Computed values

crystal; space group; case; method; remark; result
normal spinel MgAl₂O₄; -; interstitial Ag atom (Agᵢ), in the growth that favours it most, with chemical potentials relative to the elements of 0 eV for Ag; r2SCAN with HSE06 band edges; "a lower state may be missing; not checked against measurements"; "charge-state +2 formation energy (E_F at the VB maximum) 1.30 eV; charge-state +1 formation energy (E_F at the VB maximum) 3.01 eV; charge-state -1 formation energy (E_F at the VB maximum) 15.85 eV; defect formation energy at mid-gap 6.60 eV"
gas-phase dissociation CrCpF⁻ → CrF⁻ + Cp; -; -; ωB97M-V//ωB97X-D3(BJ); not checked against measurements; dissociation energy D_0 3.11 eV
homogeneous gas reaction in which SnCl₂ and AlH(CH₃)₂ swap ligands to yield SnHCl and Al(CH₃)₂Cl; -; -; collision theory for hard spheres 5 Å across; "not checked against measurements; no saddle was found, and the real rate may be far lower"; "upper limit to log₁₀ k at 100 °C (high-pressure limit, k in cm³ molecule⁻¹ s⁻¹) -9.5; upper limit to log₁₀ k at 200 °C (high-pressure limit, k in cm³ molecule⁻¹ s⁻¹) -9.4; upper limit to log₁₀ k at 300 °C (high-pressure limit, k in cm³ molecule⁻¹ s⁻¹) -9.4; upper limit to log₁₀ k at 400 °C (high-pressure limit, k in cm³ molecule⁻¹ s⁻¹) -9.4"
β-Si3N4(0001) with 6.0 NH2 and 6.0 NH per nm²; -; "etch step (*N)2(*NH)Ti(NH2) + HF(g) + H2O(g) → (*N)2(*NH)TiF + H2O(g) + NH3(g) (HF replacing NH2, with H2O as the proton's relay; Ti in place of the reacting Si atom), 1.50 nm² cell"; r2SCAN+rVV10; "this method missed its lab check on barriers; a higher saddle may lie on the way; a proton is already shared or passed in the adsorbed state"; barrier height ΔE‡ above the adsorbed pre-reaction complex 0.57 eV
ScF3(100) at its fivefold site; -; ligand transfer F* + HBr → Br* + HF, which hands Br to a top Sc atom (originally bonded to 5 F), 1.62 nm² cell; r2SCAN+rVV10; "the saddle covers only a later part of the step; the saddle may be that of another motion"; "Br-Sc separation at the saddle point (bond formed in the reaction) 2.68 Å; H-F separation at the saddle point (bond formed in the reaction) 0.93 Å; r(H-Br) at the TS, bond broken 3.52 Å; lower bound on the imaginary frequency of the first-order saddle point 193 cm^-1"
bare (101̄0)-oriented AlN surface; -; ordered monolayer of the amine C10H6F17N (R-NH2 → RNH2*, R = 1H,1H,2H,2H-perfluorodecyl), 2.59 molecules per nm², 2 per cell; rev-vdW-DF2; "this kind of calculation missed its lab check; protons moved, so the layer isn't quite the equation's product"; monolayer thickness d between the uppermost atoms of the uncoated substrate and of the molecules, neglecting H 10.4 Å
H at an interstitial site in amorphous In-Hf oxide (In:Hf = 5:1 at. ratio); -; 155-atom sample no. 4; DD-PBE0 + transition-state theory with r2SCAN prefactors; "a learned potential made the glass; the activation energy is too high, to judge by measurements on In-Ga-Zn oxides"; "Arrhenius E_a of defect diffusivity D, charge +1, 100–400 °C 1.28 eV; log₁₀(D₀ / cm² s⁻¹) for charge state +1, 100–400 °C -1.1"
the aqueous cleavage of the Hf-O bond of Hf(OSiH3)2(OH)-OSiH3 (a cluster model of a silicate of Hf) by F⁻; -; 3 further explicit waters, etchant at 1 mol/L, a path on which the metal first binds the new group; r2SCAN-D4/SMD//B3LYP-D4; "this method missed its lab check; includes the metal's uptake of water; the metal may hold too few waters; forms with a further bridge, which can be much lower, were left out"; "G(reactant complex) − G(separated reactants) at 25 °C -40.7 kJ/mol; free energy of the Hf–F bond-forming transition state TS1 relative to the isolated reactants at 25 °C -6.2 kJ/mol; G_rel of the 1st intermediate (intact bond, new metal-bound group other than H2O, T = 25 °C, referenced to separated reactants) -73.1 kJ/mol; relative Gibbs energy of TS2 (2 H transfers, 25 °C, separated reactants = 0) -44.6 kJ/mol; relative Gibbs energy ΔG of INT2 (bond uncleaved, incoming non-water group bound to the metal, 25 °C, separated reactants as zero) -41.6 kJ/mol; TS3 free energy vs. free reactants (Hf-O bond rupture, 25 °C) -13.0 kJ/mol"
thermal MoCl₄/SiH₄/H₂ ALD of MoSi₂ on tetragonal MoSi₂(110) with Mo/Si termination; -; doses: 10 Pa for 2 s then 100 Pa for 10 s then 100 Pa for 10 s, with 5 s purges; a mean-field microkinetic model on rev-vdW-DF2 (worse than guessing on published processes); "this model missed its lab check; no growth of MoSi2; that may be false, as this functional puts deposition too far uphill"; "net Mo deposition per ALD cycle at 100 °C 0.061 atoms/nm²; net Si deposition per ALD cycle at 100 °C 0.12 atoms/nm²"
acetylacetone (enol) adsorbed on bare Cu(110); -; coverage 0.93 per nm², intact; r2SCAN+rVV10; -; "closest bonding distance of adsorbate O to surface Cu 2.06 Å; closest bonding distance of adsorbate C to surface Cu 2.17 Å; largest Δr(C–O) upon adsorption 0.060 Å; largest adsorption-induced change in C-C bond length 0.039 Å; largest Δr(O–H) upon adsorption -0.036 Å"
sphalerite ZnSe; -; Se-site P (P(Se)), net spin 0 μB at charge +1 and 1 μB at charge 0; HISS; "one vibration describes it poorly; such values missed their lab check"; "energy of the effective phonon mode at charge +1, 1D configuration coordinate for the +1/0 transition 24 meV; Huang–Rhys factor on the q = 0 potential energy surface, starting from the q = +1 structure 130; energy of the effective phonon mode at charge 0, 1D configuration coordinate for the +1/0 transition 20 meV"
cubic Sc₂O₃; Ia3̄; O-site Se (Se(O)); G₀W₀@r2SCAN + r2SCAN relaxation energies; "an unsure finite-size correction; the host's gap may be too narrow; not converged with the cell's size; not checked against measurements"; "trap level E_t − E_v (6+/4+) 0.66 eV; trap level E_t − E_v (4+/2+) 1.63 eV"